First-principles data

crystal & symmetry & method & remark & result & experiment \\
\hline
orthorhombic LaTiO3 & Pnma & r2SCANh & - & highest magnetic moment on any atom 0.63 μB; Js 0.00 T; FM stabilisation energy against the most favourable competing order -11 meV per magnetic atom & ordered moment = 0.46 μB (orthorhombic, for Ti); LaTiO3 (phase not stated): saturation moment per atom = 0.0014 μB (4.2 K, weak ferromagnet) \\
Y₉C & P6₃/mmc & r2SCAN meta-GGA & the magnetic order is undecided & highest magnetic moment on any atom 0.34 μB; FM stabilisation energy against the most favourable competing order 0.0 meV per magnetic atom & - \\
RuNiCl₆ & P3̄1c & r2SCAN+U+rVV10 & - & highest magnetic moment on any atom 1.64 μB; Js 0.00 T; FM stabilisation energy against the most favourable competing order -20 meV per magnetic atom & - \\
RuFeMn₂O₆ & R3̄ & r2SCAN+U & - & highest magnetic moment on any atom 3.96 μB; Js 0.22 T & - \\